First-principles data

Ge₃S₄Se₄Si (P1, #1) by LDA (remark: doubtful: it includes the strain energy of another functional's geometry) -> mixing energy relative to SiSSe and GeSSe in the P21/c structure -0.915 meV per atom